Computed values

Calculations on TiFeCo₂Ir₂Al₂ in P4̄m2, tetragonal with r2SCAN (remark: metallic, and in good metals electrons carry most of the heat) yield a B/G of 2.01, a vl of 5.79 km/s, a sound velocity vT (shear mode) of 3.17 km/s, a vm of 3.53 km/s, a Debye temperature of 446 K and an amorphous limit of the lattice thermal conductivity of 1.2 W/(m K). Calculations on AgVO3 in P21/m with r2SCAN yield a B/G of 4.37, a vl of 4.23 km/s, a sound velocity vT (shear mode) of 1.77 km/s, a vm of 2.01 km/s, a Debye temperature of 243 K and an amorphous limit of the lattice thermal conductivity of 0.72 W/(m K). Calculations on Sr2SnSe3F2 in Pnma with r2SCAN yield a B/G of 1.82, a vl of 3.96 km/s, a sound velocity vT (shear mode) of 2.23 km/s, a vm of 2.48 km/s, a Debye temperature of 260 K and an amorphous limit of the lattice thermal conductivity of 0.58 W/(m K). With r2SCAN+rVV10, we obtain for C₈H₈ClN₃S in P1̄, triclinic a B/G of 2.17, a vl of 3.90 km/s, a sound velocity vT (shear mode) of 2.08 km/s, a vm of 2.33 km/s, a Debye temperature of 314 K and an amorphous limit of the lattice thermal conductivity of 0.92 W/(m K). Calculations on Sc₂CrHfS₆ in R3, rhombohedral with r2SCAN yield a B/G of 2.27, a vl of 5.62 km/s, a sound velocity vT (shear mode) of 2.96 km/s, a vm of 3.31 km/s, a Debye temperature of 359 K and an amorphous limit of the lattice thermal conductivity of 0.86 W/(m K). With r2SCAN, we obtain for ThMoB₄ in Cmmm, orthorhombic (remark: metallic, and in good metals electrons carry most of the heat) a B/G of 1.17, a vl of 7.32 km/s, a sound velocity vT (shear mode) of 4.63 km/s, a vm of 5.09 km/s, a Debye temperature of 674 K and an amorphous limit of the lattice thermal conductivity of 1.8 W/(m K). Calculations on LaRh₂P in Cmcm, orthorhombic with r2SCAN (remark: metallic, and in good metals electrons carry most of the heat) yield a B/G of 2.56, a vl of 5.04 km/s, a sound velocity vT (shear mode) of 2.56 km/s, a vm of 2.86 km/s, a Debye temperature of 324 K and an amorphous limit of the lattice thermal conductivity of 0.81 W/(m K). Calculations on Rb₂MoAs₂O₉ in P1̄, triclinic with r2SCAN yield a B/G of 1.78, a vl of 3.53 km/s, a sound velocity vT (shear mode) of 2.00 km/s, a vm of 2.22 km/s, a Debye temperature of 257 K and an amorphous limit of the lattice thermal conductivity of 0.63 W/(m K). With r2SCAN, we obtain for Li7Ge2 in Cmmm (remark: metallic, and in good metals electrons carry most of the heat) a B/G of 1.13, a vl of 5.48 km/s, a sound velocity vT (shear mode) of 3.49 km/s, a vm of 3.84 km/s, a Debye temperature of 463 K and an amorphous limit of the lattice thermal conductivity of 1.1 W/(m K). With r2SCAN+rVV10, we obtain for Ta₂VS₆ in Cm, monoclinic a B/G of 1.57, a vl of 3.95 km/s, a sound velocity vT (shear mode) of 2.32 km/s, a vm of 2.57 km/s, a Debye temperature of 286 K and an amorphous limit of the lattice thermal conductivity of 0.67 W/(m K). With r2SCAN, we obtain for Ca₃MgNi₈ in R3m, rhombohedral (remark: metallic, and in good metals electrons carry most of the heat) a B/G of 2.15, a vl of 5.46 km/s, a sound velocity vT (shear mode) of 2.93 km/s, a vm of 3.27 km/s, a Debye temperature of 399 K and an amorphous limit of the lattice thermal conductivity of 1.1 W/(m K). Calculations on Tb₃MnB₇ in Cmcm, orthorhombic with r2SCAN (remark: metallic, and in good metals electrons carry most of the heat) yield a B/G of 1.13, a vl of 6.71 km/s, a sound velocity vT (shear mode) of 4.28 km/s, a vm of 4.70 km/s, a Debye temperature of 619 K and an amorphous limit of the lattice thermal conductivity of 1.7 W/(m K). Calculations on TmZn3 in Pnma with r2SCAN (remark: metallic, and in good metals electrons carry most of the heat) yield a B/G of 1.76, a vl of 4.17 km/s, a sound velocity vT (shear mode) of 2.37 km/s, a vm of 2.64 km/s, a Debye temperature of 303 K and an amorphous limit of the lattice thermal conductivity of 0.74 W/(m K). With r2SCAN, we obtain for CaNb₂Rh₃ in P4/mmm, tetragonal (remark: metallic, and in good metals electrons carry most of the heat) a B/G of 4.69, a vl of 3.92 km/s, a sound velocity vT (shear mode) of 1.60 km/s, a vm of 1.81 km/s, a Debye temperature of 207 K and an amorphous limit of the lattice thermal conductivity of 0.59 W/(m K). With r2SCAN+rVV10, we obtain for Ba₆Sb₂PN in P2₁/c, monoclinic a B/G of 2.35, a vl of 3.30 km/s, a sound velocity vT (shear mode) of 1.72 km/s, a vm of 1.92 km/s, a Debye temperature of 171 K and an amorphous limit of the lattice thermal conductivity of 0.33 W/(m K). With r2SCAN, we obtain for CuTaO₃F in P1̄, triclinic a B/G of 2.06, a vl of 4.78 km/s, a sound velocity vT (shear mode) of 2.59 km/s, a vm of 2.90 km/s, a Debye temperature of 371 K and an amorphous limit of the lattice thermal conductivity of 1.0 W/(m K). With r2SCAN, we obtain for WNiP₈ in P3̄1c, trigonal (remark: metallic, and in good metals electrons carry most of the heat) a B/G of 1.32, a vl of 7.46 km/s, a sound velocity vT (shear mode) of 4.58 km/s, a vm of 5.06 km/s, a Debye temperature of 614 K and an amorphous limit of the lattice thermal conductivity of 1.5 W/(m K). Calculations on Mo8Mn in I4/mmm with r2SCAN (remark: metallic, and in good metals electrons carry most of the heat) yield a B/G of 2.17, a vl of 6.26 km/s, a sound velocity vT (shear mode) of 3.35 km/s, a vm of 3.74 km/s, a Debye temperature of 447 K and an amorphous limit of the lattice thermal conductivity of 1.2 W/(m K). With r2SCAN, we obtain for Ni₅Cu₂Al in I4/mmm, tetragonal (remark: metallic, and in good metals electrons carry most of the heat) a B/G of 2.37, a vl of 6.00 km/s, a sound velocity vT (shear mode) of 3.12 km/s, a vm of 3.49 km/s, a Debye temperature of 468 K and an amorphous limit of the lattice thermal conductivity of 1.4 W/(m K). With r2SCAN+rVV10, we obtain for C14H12CoN4O2 in C2/c a B/G of 3.76, a vl of 3.51 km/s, a sound velocity vT (shear mode) of 1.55 km/s, a vm of 1.75 km/s, a Debye temperature of 241 K and an amorphous limit of the lattice thermal conductivity of 0.79 W/(m K). Calculations on ScCuAuGa in F4̄3m, cubic with r2SCAN (remark: metallic, and in good metals electrons carry most of the heat) yield a B/G of 6.13, a vl of 3.91 km/s, a sound velocity vT (shear mode) of 1.43 km/s, a vm of 1.62 km/s, a Debye temperature of 191 K and an amorphous limit of the lattice thermal conductivity of 0.59 W/(m K). With r2SCAN+rVV10, we obtain for C₁₂H₁₂N₄O₃ in P1̄, triclinic a B/G of 2.58, a vl of 4.00 km/s, a sound velocity vT (shear mode) of 2.02 km/s, a vm of 2.27 km/s, a Debye temperature of 326 K and an amorphous limit of the lattice thermal conductivity of 1.0 W/(m K). With r2SCAN, we obtain for CaMg₂WN₄ in Pmn2₁, orthorhombic a B/G of 2.31, a vl of 6.13 km/s, a sound velocity vT (shear mode) of 3.21 km/s, a vm of 3.59 km/s, a Debye temperature of 444 K and an amorphous limit of the lattice thermal conductivity of 1.2 W/(m K). With r2SCAN, we obtain for Sr₂Pd₃PtAl₄ in P4̄m2, tetragonal (remark: metallic, and in good metals electrons carry most of the heat) a B/G of 3.82, a vl of 4.25 km/s, a sound velocity vT (shear mode) of 1.87 km/s, a vm of 2.11 km/s, a Debye temperature of 232 K and an amorphous limit of the lattice thermal conductivity of 0.60 W/(m K). With r2SCAN, we obtain for Y₆Ru₅Ga in Immm, orthorhombic (remark: metallic, and in good metals electrons carry most of the heat) a B/G of 2.14, a vl of 4.83 km/s, a sound velocity vT (shear mode) of 2.59 km/s, a vm of 2.90 km/s, a Debye temperature of 318 K and an amorphous limit of the lattice thermal conductivity of 0.76 W/(m K). Calculations on ScWCr₄ in F4̄3m, cubic with r2SCAN (remark: metallic, and in good metals electrons carry most of the heat) yield a B/G of 2.64, a vl of 6.20 km/s, a sound velocity vT (shear mode) of 3.11 km/s, a vm of 3.49 km/s, a Debye temperature of 435 K and an amorphous limit of the lattice thermal conductivity of 1.2 W/(m K). Calculations on Pd₂Te₃ in R3̄c, rhombohedral with r2SCAN+rVV10 (remark: metallic, and in good metals electrons carry most of the heat) yield a B/G of 4.79, a vl of 3.65 km/s, a sound velocity vT (shear mode) of 1.47 km/s, a vm of 1.67 km/s, a Debye temperature of 171 K and an amorphous limit of the lattice thermal conductivity of 0.43 W/(m K). With r2SCAN+rVV10, we obtain for La2ZnBi4 in P-4m2 (remark: metallic, and in good metals electrons carry most of the heat) a B/G of 1.80, a vl of 3.27 km/s, a sound velocity vT (shear mode) of 1.85 km/s, a vm of 2.06 km/s, a Debye temperature of 196 K and an amorphous limit of the lattice thermal conductivity of 0.40 W/(m K). Calculations on BaMg₃Cu in Pm3̄m, cubic with r2SCAN (remark: metallic, and in good metals electrons carry most of the heat) yield a B/G of 1.40, a vl of 4.38 km/s, a sound velocity vT (shear mode) of 2.65 km/s, a vm of 2.93 km/s, a Debye temperature of 291 K and an amorphous limit of the lattice thermal conductivity of 0.60 W/(m K). With r2SCAN, we obtain for Cr₂Ni₉Zn in P4/mmm, tetragonal (remark: metallic, and in good metals electrons carry most of the heat) a B/G of 1.97, a vl of 6.04 km/s, a sound velocity vT (shear mode) of 3.32 km/s, a vm of 3.70 km/s, a Debye temperature of 496 K and an amorphous limit of the lattice thermal conductivity of 1.4 W/(m K). With r2SCAN, we obtain for PrMn₄Al₈ in I4/mmm, tetragonal (remark: metallic, and in good metals electrons carry most of the heat) a B/G of 1.20, a vl of 6.47 km/s, a sound velocity vT (shear mode) of 4.06 km/s, a vm of 4.47 km/s, a Debye temperature of 529 K and an amorphous limit of the lattice thermal conductivity of 1.3 W/(m K). Calculations on La2Ag2GeSi in P-6m2 with r2SCAN (remark: metallic, and in good metals electrons carry most of the heat) yield a B/G of 1.79, a vl of 4.45 km/s, a sound velocity vT (shear mode) of 2.52 km/s, a vm of 2.80 km/s, a Debye temperature of 289 K and an amorphous limit of the lattice thermal conductivity of 0.64 W/(m K).